tetragonal TiHfPb2O6 (space group P4mm) was studied in MS2, where its harmonic mean of the directional hole effective masses equals 0.512 m_e.
Within DFT-PBEsol, orthorhombic AlGa2P2Sb (space group Imm2) ((001)-plane biaxial strain: -2.25%, cell clamped out of plane) is found to have a harmonic mean of the directional hole effective masses of 0.202 m_e, a strain energy of 12.39 meV atom⁻¹ and a mean in-plane stress (negative in compression) of -4.062 GPa.
Within DFT-r2SCAN, rhombohedral Al2Ga2InSb5 (space group R3m) (remark: doubtful: the gap is so narrow that the bands may be inverted) is found to have a harmonic mean of the directional hole effective masses of 0.091 m_e.
Within DFT-PBEsol, orthorhombic CuCsCl3 (space group C222_1) ((001)-plane biaxial strain: +1%, cell clamped out of plane) is found to have a harmonic mean of the directional hole effective masses of 2.548 m_e, a strain energy of 0.308 meV atom⁻¹ and a mean in-plane stress (negative in compression) of 0.372 GPa.
Within DFT-PBE, monoclinic AlIn5P6 (space group Cm) is found to have a harmonic mean of the directional hole effective masses of 0.151 m_e.
trigonal TiCaO2Se (space group P3m1) was studied in DFT-PBE, where its harmonic mean of the directional hole effective masses equals 0.574 m_e, its arithmetic mean of the Voigt and Reuss shear moduli equals 38.25 GPa, its Young's modulus (Voigt–Reuss–Hill average) equals 101.8 GPa, its second-order elastic constant C11 equals 138.2 GPa and its second-order elastic constant C12 equals 92.66 GPa.
cubic YF3 (space group Fm-3m) (constrained to the BiF3 lattice) was studied in mBJ, where its harmonic mean of the directional hole effective masses equals 3.903 m_e.
monoclinic CaBrCl (space group P2/m) (+2.4% (001) biaxial strain) was studied in DFT-PBE, where its harmonic mean of the directional hole effective masses equals 1.349 m_e.
RbKAs2F12 (space group P-1) was studied in AM05, where its harmonic mean of the directional hole effective masses equals 5.385 m_e.
monoclinic Cu4CdMgSi2Se8 (space group Pm) was studied in DFT-PBEsol, where its harmonic mean of the directional hole effective masses equals 0.285 m_e.
orthorhombic ZnCd3Mg2Te6 (space group C222) (uniaxially strained by +1% along [100], zero transverse strain) was studied in DFT-PBE, where its harmonic mean of the directional hole effective masses equals 0.272 m_e, its strain energy equals 0.405 meV atom⁻¹ and its stress along the uniaxial loading direction (positive for tension) equals 0.484 GPa.
Within DFT-PBEsol, NaBS2 (space group P21/c) is found to have a harmonic mean of the directional hole effective masses of 0.731 m_e, an arithmetic mean of the Voigt and Reuss shear moduli of 5.82 GPa and a Young's modulus (Voigt–Reuss–Hill average) of 15.86 GPa.
monoclinic Ti2ZrHfO8 (space group Cm) (shear strain of +2.25% between the [010] and [100] directions) was studied in GLLB-SC (remark: doubtful), where its harmonic mean of the directional hole effective masses equals 5.698 m_e.
trigonal MoW3S4Se4 (space group P3m1) (-3% (0001) biaxial strain) was studied in GFN1-xTB (tight binding) (remark: doubtful), where its harmonic mean of the directional hole effective masses equals 1.279 m_e.
monoclinic AlCuCl4 (space group P2/m) (-2.4% strain applied along the [100] axis) was studied in PBE+D4 (remark: doubtful), where its harmonic mean of the directional hole effective masses equals 4.140 m_e.
Within DFT-PBEsol, trigonal Mg4GeSiO8 (space group P3m1) (uniaxially strained by +1.6% along [0001], zero transverse strain) is found to have a harmonic mean of the directional hole effective masses of 3.781 m_e, a strain energy of 2.581 meV atom⁻¹ and a stress along the uniaxial loading direction (positive for tension) of 5.194 GPa.